| Compound | Space group | Theory | Result |
|---|---|---|---|
| C7H8CuIN2O2 | P-1, No. 2 | r2SCAN+rVV10 | average QTAIM charge of N -1.30 e; average QTAIM charge of H 0.17 e; average QTAIM charge of Cu 0.45 e; average QTAIM charge of C 0.52 e; average QTAIM charge of O -1.20 e; average QTAIM charge of I -0.45 e |
| Sr6Pt11Sn12 | Ibam | DFT (r2SCAN) | average QTAIM charge of Sr 1.44 e; average QTAIM charge of Pt -1.30 e; average QTAIM charge of Sn 0.47 e |
| AgAu2Ca4Pt | R-3m, No. 166 | DFT (r2SCAN) | average QTAIM charge of Ca 1.37 e; average QTAIM charge of Pt -1.74 e; average QTAIM charge of Ag -0.93 e; average QTAIM charge of Au -1.41 e |
| Sr3Sn2O7 | Cmcm | DFT (r2SCAN) | average QTAIM charge of Sr 1.61 e; average QTAIM charge of Sn 2.57 e; average QTAIM charge of O -1.42 e |
| CaAg2NiF6 | Pmmn | r2SCAN+U | average QTAIM charge of Ag 0.79 e; average QTAIM charge of Ca 1.67 e; average QTAIM charge of Ni 1.49 e; average QTAIM charge of F -0.79 e |
| BaIO6Sc | P312, No. 149 | DFT (r2SCAN) | average QTAIM charge of Ba 1.72 e; average QTAIM charge of Sc 2.12 e; average QTAIM charge of I 3.65 e; average QTAIM charge of O -1.25 e |
| N3W2 | P3_1, No. 144 | DFT (r2SCAN) | average QTAIM charge of W 2.07 e; average QTAIM charge of N -1.38 e |
| As4Rh4Sr3 | Pmmm, No. 47 | DFT (r2SCAN) | average QTAIM charge of Sr 1.41 e; average QTAIM charge of Rh -0.51 e; average QTAIM charge of As -0.54 e |
| Ba3Te7Th | Imm2, No. 44 | r2SCAN+rVV10 | average QTAIM charge of Ba 1.40 e; average QTAIM charge of Th 2.03 e; average QTAIM charge of Te -0.89 e |
| F5Fr3Pd | P4/mbm, No. 127 | DFT (r2SCAN) | average QTAIM charge of Fr 0.93 e; average QTAIM charge of Pd 1.03 e; average QTAIM charge of F -0.76 e |
| As2C2NbTi3 | P3m1, No. 156 | DFT (r2SCAN) | average QTAIM charge of Ti 1.60 e; average QTAIM charge of Nb 1.50 e; average QTAIM charge of C -1.97 e; average QTAIM charge of As -1.18 e |
| Cu5SrZn7 | Imm2, No. 44 | DFT (r2SCAN) | average QTAIM charge of Sr 1.33 e; average QTAIM charge of Cu -0.27 e; average QTAIM charge of Zn 0.00 e |
| Sb4Se3SI4 | Pm | r2SCAN+rVV10 | average QTAIM charge of Sb 1.07 e; average QTAIM charge of Se -0.61 e; average QTAIM charge of S -0.80 e; average QTAIM charge of I -0.41 e |
| KNa2LaBr6 | R3 | r2SCAN+rVV10 | average QTAIM charge of K 0.85 e; average QTAIM charge of Na 0.88 e; average QTAIM charge of La 2.03 e; average QTAIM charge of Br -0.77 e |
| BiO8PRb2W | Ibca, No. 73 | DFT (r2SCAN) | average QTAIM charge of Rb 0.90 e; average QTAIM charge of Bi 2.15 e; average QTAIM charge of W 2.91 e; average QTAIM charge of P 3.86 e; average QTAIM charge of O -1.34 e |
| InPt6V | P4/mmm, No. 123 | DFT (r2SCAN) | average QTAIM charge of V 1.45 e; average QTAIM charge of Pt -0.43 e; average QTAIM charge of In 1.10 e |
| PaSe4Y | C2/m, No. 12 | r2SCAN+rVV10 | average QTAIM charge of Y 1.96 e; average QTAIM charge of Pa 2.17 e; average QTAIM charge of Se -1.03 e |
| InZrCl5 | C2/c | r2SCAN+rVV10 | average QTAIM charge of In 0.86 e; average QTAIM charge of Zr 2.43 e; average QTAIM charge of Cl -0.66 e |
| Se3Tl3Yb | P2_1/m, No. 11 | r2SCAN+rVV10 | average QTAIM charge of Tl 0.48 e; average QTAIM charge of Yb 1.74 e; average QTAIM charge of Se -1.06 e |
| NbSe3 | Cmcm, No. 63 | r2SCAN+rVV10 | average QTAIM charge of Nb 1.66 e; average QTAIM charge of Se -0.55 e |
| ordered K0.5Li0.5Te | Pnma, No. 62 | r2SCAN+rVV10 | average QTAIM charge of K 0.79 e; average QTAIM charge of Li 0.89 e; average QTAIM charge of Te -0.84 e |
| Nb5Si6V5 | Pm, No. 6 | DFT (r2SCAN) | average QTAIM charge of Nb 0.76 e; average QTAIM charge of V 0.80 e; average QTAIM charge of Si -1.30 e |
| Ag2F8Mn | P-3m1, No. 164 | r2SCAN+U | average QTAIM charge of Ag 1.32 e; average QTAIM charge of Mn 2.28 e; average QTAIM charge of F -0.62 e |
| Ga3RuSc4 | P4/mmm, No. 123 | DFT (r2SCAN) | average QTAIM charge of Sc 1.43 e; average QTAIM charge of Ru -1.76 e; average QTAIM charge of Ga -1.32 e |